Q: What does MACE-MPA-0 (machine-learned potential) give for Zn2LaCP (space group P4mm)?
A: The volume is 18.3 Å³ per atom.